Within DFT (PBEsol), Al6Ga2GdLa (Amm2, no. 38) is found to have a bulk modulus of 77 GPa.